First-principles data

[r²SCAN] tetragonal PtB in No. 139: B0 = 201 GPa
[r2SCAN+rVV10] rhombohedral BaTi4Se8 in No. 166: B0 = 36 GPa
[r²SCAN] hexagonal PdCu6Sn in No. 187: B0 = 148 GPa
[r²SCAN] Sc2NiIn in P4/mmm: B0 = 90 GPa
[r2SCAN+U] SrFeRuO6 in P312: B0 = 106 GPa
[r²SCAN] tetragonal LaNbIr2Al in No. 119: B0 = 155 GPa
[r²SCAN] rhombohedral Y3FeNi8 in No. 166: B0 = 139 GPa
[r2SCAN+rVV10] monoclinic K2CeSc2Se6 in No. 12: B0 = 35 GPa
[r2SCAN+rVV10] triclinic CH6CaN2O10Re2 in No. 2: B0 = 22 GPa
[r²SCAN] orthorhombic Y2CoRhZn in No. 44: B0 = 95 GPa
[r2SCAN+rVV10] triclinic MnGa2Te3S in No. 1: B0 = 35 GPa
[r²SCAN] V2PdPt9 in P4/mmm: B0 = 251 GPa
[r²SCAN] YFe2Ge2 in I4/mmm: B0 = 113 GPa
[r2SCAN+U] cubic TbCu3Fe4O12 in No. 204: B0 = 212 GPa
[r2SCAN+U] orthorhombic MgV3O7 in No. 62: B0 = 80 GPa
[r²SCAN] trigonal BaLaNi2As2 in No. 164: B0 = 82 GPa
[r²SCAN] alpha-LiUO2(AsO4) in P-1: B0 = 48 GPa
[r²SCAN] monoclinic AgSeS in No. 10: B0 = 58 GPa
[r²SCAN] Sr3BN3 in P4/mmm: B0 = 72 GPa
[r²SCAN] triclinic CaTiS3 in No. 1: B0 = 36 GPa
[r²SCAN] fluorite-type PtIn2: B0 = 108 GPa
[r²SCAN] rhombohedral Nb3MnFe8 in No. 160: B0 = 171 GPa
[r2SCAN+rVV10] monoclinic C6H4N2O7 in No. 4: B0 = 21 GPa
[r²SCAN] orthorhombic MnNi3Zn4 in No. 71: B0 = 145 GPa
[r²SCAN] tetragonal ScNi9Ge2 in No. 123: B0 = 194 GPa
[r²SCAN] Ti2Ni2Al in P42/mnm: B0 = 163 GPa
[r2SCAN+rVV10] monoclinic C20H12CuN2O4 in No. 15: B0 = 24 GPa
[r2SCAN+U] tetragonal BiCrIrO6 in No. 102: B0 = 186 GPa
[r²SCAN] tetragonal Sc3Mg4Ag in No. 123: B0 = 54 GPa
[r2SCAN+rVV10] BaCuAgSb2 in P4/nmm: B0 = 64 GPa
[r²SCAN] tetragonal CaSeO4 in No. 141: B0 = 76 GPa
[r²SCAN] orthorhombic La4Ni3Cu in No. 25: B0 = 53 GPa